[r2SCAN ΔSCF] alpha-quartz SiO₂ [P3₂21], N–C complex (N_O–C_Si), charge -1, atom: N with 1 C at 1.32 Å and 1 Si at 1.63 Å, part of the defect (remark: such values missed their lab check): ΔEB(N 1s) relative to N_O (q = -1) = 0.86 eV, initial-state term of ΔEB(N 1s) (reference: N on the O site, defect charge -1) = 0.70 eV, core-hole screening contribution to the N 1s binding-energy shift with respect to substitutional N_O with charge -1 = 0.16 eV